According to LDA, VMnIrRh [Pmmm] has an incompressibility of 290 GPa.

At the PBEsol level, Li2RaSe4Si [I-42m] (lattice parameters set to Li2RaGeSe4 values) shows an incompressibility of 33 GPa.

At the SevenNet-0 (machine-learned potential) level, InAlO3 [Pm-3m] shows an incompressibility of 188 GPa.

At the r2SCAN level, WPtGe [Pnma] (remark: doubtful: the cell's symmetry or starting geometry may have kept it from a lower structure) shows an incompressibility of 243 GPa.

At the PET-OMat-S (machine-learned potential) level, Sc2IrRuCo4C2 [I4/mmm] shows an incompressibility of 209 GPa.

At the SevenNet-0 (machine-learned potential) level, LaAlRu2O6 [R3] shows an incompressibility of 168 GPa.

According to PBEsol, V2Cu [Fmmm] has an incompressibility of 185 GPa.

According to PBEsol, Ga2AlAs2Bi [P3m1] has an incompressibility of 57 GPa.

At the LDA level, Al2HfN4Zn [I-42m] shows an incompressibility of 191 GPa.

At the r2SCAN level, Ta3Ti4 [I4/mmm] (remark: doubtful: it relaxed to a cell whose proportions differ from the given one's by over 8%) shows an incompressibility of 141 GPa.

According to HSE06, La2O6SrTi [R-3] (lattice parameters set to SrLa2SnO6 values) has an incompressibility of 78 GPa.

At the SevenNet-l3i5 (machine-learned potential) level, Ga2N6Na3Sc3 [P-6] shows an incompressibility of 80 GPa.

At the PET-OMat-S (machine-learned potential) level, C2Ge2Si3Sn [Cm] shows an incompressibility of 85 GPa.

According to SevenNet-l3i5+D3(BJ) (machine-learned potential), AuBr3FeI [P1] (remark: doubtful: it relaxed to a cell whose proportions differ from the given one's by over 8%) has an incompressibility of 11 GPa.

At the HSE06 level, Al2GaZr [P4/mmm] shows an incompressibility of 106 GPa.

According to PET-OMAD-S+D3(BJ) (machine-learned potential), GaS3Sb [R3m] has an incompressibility of 57 GPa.

At the SevenNet-0 (machine-learned potential) level, AuPdSn6 [R-3] shows an incompressibility of 56 GPa.

According to HSE06, AlNbRh4 [F-43m] (lattice parameters set to NbCo4Al values) has an incompressibility of 658 GPa.

According to PET-OMat-S (machine-learned potential), Ga3IrTi2 [R-3m] has an incompressibility of 148 GPa.

According to rev-vdW-DF2, L12 Ni3Si has an incompressibility of 221 GPa.

According to HSE06, BaIn2 [Imma] has an incompressibility of 34 GPa.

At the MACE-MPA-0 (machine-learned potential) level, MnPd3Ti4 [P4/mmm] shows an incompressibility of 152 GPa.

At the r²SCAN+D3(BJ) level, SSb4Te2 [R-3m] shows an incompressibility of 31 GPa.

At the MACE-MPA-0 (machine-learned potential) level, Ag3Pt6Ru [P3m1] shows an incompressibility of 181 GPa.